Computed values

With HSE06, we obtain for an O vacancy with added N near the interface of amorphous Al2O3 on amorphous InGaZnO4 (6.6 Å into the amorphous InGaZnO4 from interface 2) (remark: one site in one model; one charge is only metastable; the glass itself may hold the carrier; the defect moves or rebonds away from this site; includes a wider rearrangement of the stack; an unsure charge correction; this method missed its lab check) a transition level above valence band of amorphous InGaZnO4 (+4/+3) of 2.74 eV.
Calculations on the In interstitial at the a-SiO2/a-InGaZnO4 interface, structural model 2 (depth of 3.7 Å in amorphous SiO2 from interface 2, 4 O neighbor(s) in charge state +3, 1 O neighbor(s) in charge state +1) with TASK (remark: one site in one model; one charge is only metastable; includes a wider rearrangement of the stack; not converged with the cell's size; an unsure charge correction; the same calculation in HSE06 missed its lab check) yield a transition level above valence band of amorphous InGaZnO4 (+3/+2) of 2.57 eV.
Calculations on C_O + H near the interface of amorphous HfO2 on amorphous InGaZnO4 (3.7 Å into the a-InGaZnO4 from interface 2) with HISS (remark: one site in one model; the glass itself may hold the carrier; the passivant doesn't stay bonded at the defect; includes a wider rearrangement of the stack; its depth differs with its charge; the same calculation in HSE06 missed its lab check) yield a transition level above valence band of amorphous InGaZnO4 (+7/+5) of 3.11 eV.